Simulation summary

harmonic transition-state theory on RPBE//rev-vdW-DF2 gives the surface reaction Hf(NH2)Br_ads → HfBr_ads + NH2_ads at the Hf/N-terminated (100) surface of HfN a log10 of the forward rate constant in s⁻¹ (200 °C) of -3.9, a log10 of the forward rate constant in s⁻¹ (300 °C) of -1.0, a log10 of the forward rate constant in s⁻¹ (400 °C) of 1.0 and a log10 of the backward rate constant in s⁻¹ (300 °C, per site at unit coverages) of 11.3.
ωB97X-D3(BJ) gives the transition state of the gas-phase protolysis RuH(O)F3 + H2 → RuH2(O)F2 + HF (singlet path) a magnitude of the imaginary frequency of 1012 cm-1, a Ru-H distance (additional bond between the two reactants) of 1.88 Å, a Ru-H Mayer bond order (additional bond between the two reactants) of 0.22 and a total Hirshfeld charge on the first reactant's atoms of -0.08 e.
ωB97X-D3(BJ) gives gaseous Si(OH)3(cyclo[C(CH2CH3)CHCHCHCH]) a dipole moment of 0.79 D.
DFT (r2SCAN) predicts that an O atom (bonded to 1 In and 3 Zn at 1.94 to 2.35 Å) in amorphous In-Zn oxide (In:Zn = 1:2) (defect-free, quenched sample 5) (remark: such values missed their lab check; a learned potential made the glass) has a quadrupole coupling C_Q of ¹⁷O of -3.18 MHz and a field-gradient asymmetry η of 0.41.